| Formula | Case | Theory | Remark | Result |
|---|---|---|---|---|
| (Ga, Y)-codoped w-AlN with Ga on 8.33% and Y on 8.33% of cation sites | stress-free, one quasi-random Al40Ga4Y4N48 cell | hybrid DFT (HSE06) | the same calculation in r2SCAN+rVV10 missed its lab check | electronic dielectric constant in the basal plane 4.45; ε∞,∥ 4.58 |
| perovskite BaTiO3 with 3 Sn for Ti in 8 formula units | one quasi-random cell, stress-free, space group Cm, pseudocubic axes a ≤ b ≤ c, single domain at 0 K and fixed strain | DFT (LDA) | the same calculation in r2SCAN+rVV10 missed its lab check; the cell is polar, so this may be a frozen ferroelectric's response | average static dielectric constant 36.1; static dielectric constant ε0 in the a direction 35.3; static εr along b 36.4; c-axis static κ 36.4 |
| vacancy of Se in free-standing monolayer MoSSe (Janus 2H) | - | rev-vdW-DF2 | - | q at EF = E_VBM + Eg/2 0.00 e |
| amorphous In-Ga-Zn oxide (In:Ga:Zn = 1:3:2) | O atom (bonded to 2 Ga and 1 Zn; 2.71 Å from the defect) at interstitial H (charge -1; as H on metal; nearest metals Zn at 1.9 Å, In at 1.9 Å, Ga at 2.6 Å, In at 2.8 Å and Zn at 2.8 Å) | HSE06 on r2SCAN geometries | such values missed their lab check; a learned potential made the glass; usually not the lowest form at this charge; includes a lasting rearrangement of the glass | nuclear quadrupole coupling constant C_Q of ¹⁷O 4.95 MHz |
| subsurface H interstitial in NiAl(110) (Al/Ni termination) | the most weakly bound atom of an adsorbed layer of 10.0 H atoms/nm² (7 per cell), with the others left on the surface, most stable site up to 2.15 Å deep | rev-vdW-DF2 | this method missed its lab check on pure metals | energy referenced to hydrogen adsorbed on the surface 0.57 eV |
| amorphous MoO₃, OH coverage 4.1 nm⁻² (native MoOx model) | reaction O-[C3H9Si]* + MoO2Cl2 → O-MoOCl2(O[C3H9Si])* at a full inhibitor layer of (dimethylamino)trimethylsilane (bound by SiMe3(NMe2) + H* → SiC3H9* + C2H7N; 2.7 per nm²), 1.46 nm² cell | rev-vdW-DF2//r2SCAN+rVV10 | not checked against measurements; from a constrained structure, not a true saddle; one patch of a glass that a learned potential made | energy of the transition state with respect to the separated reactants 0.66 eV; transition-state energy relative to the adsorbed state 0.94 eV |
| gaseous Co(C2Me2)(CO)(NO)⁺ | doublet, cation of: (2-butyne)(carbonyl)(nitrosyl)cobalt | ωB97X-D3(BJ) | - | Co partial atomic charge (Hirshfeld) 0.29 e; Hirshfeld charge on the 2-butyne ligand 0.38 e; net Hirshfeld charge on coordinated CO 0.21 e; Hirshfeld charge on the nitrosyl ligand 0.12 e; net Hirshfeld spin population at the Co site 1.84; Hirshfeld spin population on the 2-butyne ligand 0.06 |
| the gas-phase dissociation CH3CF2 → CH3CF + F | parent molecule: 1,1-difluoroethyl radical | r2SCAN-D4//ωB97X-D3(BJ) | not checked against measurements | bond strength (BDE, 0 K) 4.99 eV |